| Compound | Symmetry | System | Functional | Remark | Result |
|---|---|---|---|---|---|
| NiMn2Se4 | C2/m, monoclinic | - | r²SCAN + spin-orbit coupling | - | orbital moments (spins along [104], Ni) 0.072 μB; orbital moments (spins along [104], Mn) 0.024 μB; orbital moments (spins along [1 0 −0.09], Ni) 0.072 μB; orbital moments (spins along [1 0 −0.09], Mn) 0.022 μB |
| Ca5Ag2Au | I4/mcm, tetragonal | - | r2SCAN meta-GGA | - | field gradient Vzz (Au) -9.76 ×10²¹ V/m²; field gradient's asymmetry (Au) 0.00; quadrupole coupling size (Au) 129 MHz; highest NQR line (Au) 64.6 MHz |
| anti-bixbyite Mg3N2 | - | Sc dopant on a Mg site (Sc_{Mg}), in the growth that favours it most | r²SCAN with HSE06 band edges | further charges may be stable | formation energy with Fermi level in mid gap -0.20 eV |
| KHgCrF6 | P-31c, trigonal | - | r²SCAN+U | - | field gradient Vzz (Hg) 15.8 ×10²¹ V/m²; field gradient's asymmetry (Hg) 0.00 |
| clinopyroxene CaZnGe2O6 | C2/c | Al on Ge's site, in the growth that favours it most | r²SCAN with HSE06 band edges | further charges may be stable | formation energy with Fermi level at valence band top (charge 0) 2.11 eV; formation energy with Fermi level at valence band top (charge -1) 3.58 eV |
| Cu3TiO4 | C2/m, monoclinic | - | HSE06 hybrid DFT | - | calculated least direct gap 2.33 eV |
| NiAu3Bi8 | R-3, rhombohedral | - | r²SCAN+rVV10 | - | quadrupole coupling size (Au) 37.5 MHz; highest NQR line (Au) 19.4 MHz |
| TiCoSn | Pnma | - | r²SCAN + spin-orbit coupling | - | orbital moments (spins along c, Ti) -0.002 μB; orbital moments (spins along c, Co) 0.063 μB |
| Fe3Pd4 | C2/m, monoclinic | - | r²SCAN + spin-orbit coupling | - | magnetic anisotropy constant 0.19 MJ/m³; magnetic anisotropy energy 0.038 meV per magnetic atom; magnetic anisotropy field 0.37 T; magnetic hardness parameter 0.38; bound on the energy product 265 kJ/m³ |
| Co4Ni7Rh | P-1, triclinic | - | r²SCAN + spin-orbit coupling | - | magnetic anisotropy constant 0.36 MJ/m³; magnetic anisotropy energy 0.027 meV per magnetic atom; magnetic anisotropy field 0.75 T; magnetic hardness parameter 0.56; bound on the energy product 291 kJ/m³ |
| Ni2IrZnB | P4/mmm, tetragonal | - | r2SCAN meta-GGA | - | quadrupole coupling size (Ir) 541 MHz; highest NQR line (Ir) 271 MHz |
| BaBiO2I | Cmcm | holes | HSE06 + spin-orbit coupling | - | Seebeck coefficient at 900 K (doping 1e+18 per cm³) 808 μV/K; Seebeck coefficient at 900 K (doping 1e+19 per cm³) 610 μV/K; Seebeck coefficient at 900 K (doping 1e+20 per cm³) 412 μV/K; Seebeck coefficient at 900 K (doping 1e+21 per cm³) 224 μV/K |
| glassy Ge0.24Sb0.36Te0.4 | - | - | r²SCAN with HSE06's shift | a learned potential made the glass; this method failed a lab check: Tauc gap, between like materials | calculated Tauc gap 0.380 eV |
| cubic AlP (111)A/cubic GaAs (111)B, lattice match 3 | - | - | HSE06 hybrid DFT | not checked against measurements | conduction offset (film less substrate) -0.25 eV |
| V3Ir2Ga3 | P-62m, hexagonal | - | r2SCAN meta-GGA | - | quadrupole coupling size (Ir) 223 MHz; highest NQR line (Ir) 112 MHz |
| K2MnBr5 | I4mm, tetragonal | - | r²SCAN + spin-orbit coupling | - | orbital moments (spins along a, Mn) 0.030 μB |
| CuTi2Se4 | C2/m, monoclinic | - | r2SCAN meta-GGA | - | Neel temperature 96 K |
| Hf5Ga3 | P63/mcm | - | r2SCAN meta-GGA | - | net spin moment (with spin-orbit coupling) 0.91 μB per formula unit |
| CdGa4Sb4S | R3m | - | r²SCAN+rVV10 | - | vibrational free energy (200 K) -1 meV/atom |
| Zr2CoH5 | P4/ncc, tetragonal | - | r²SCAN + spin-orbit coupling | - | magnetic anisotropy constant 0.077 MJ/m³; magnetic anisotropy energy 0.032 meV per magnetic atom; magnetic anisotropy field 0.85 T |
| Pu2Rh3As | R-3m, rhombohedral | - | r2SCAN meta-GGA | - | energy above hull 15 meV/atom |
| glassy As0.35Te0.65 | - | - | r²SCAN with HSE06's shift | - | calculated Tauc gap 0.860 eV; refractive index at 1550 nm 3.997 |
| FeNiAs4 | P2/m, monoclinic | - | r²SCAN + spin-orbit coupling | - | magnetic anisotropy constant 0.084 MJ/m³; magnetic anisotropy energy 0.049 meV per magnetic atom |
| BaIr4S8 | C2/m, monoclinic | - | r²SCAN + spin-orbit coupling | The undoped crystal's own electrons and holes change the coefficient by 10 μV/K or more up to 10¹⁹ per cm³ at 900 K, and the second set's often at heavier doping and lower temperature too. Those values hang on the gap, and on giving electrons and holes the same relaxation time. r2SCAN usually makes a gap too narrow. HSE06 gives these bands a gap of 1.61 eV | undoped Seebeck coefficient (second, 900 K) -31 μV/K |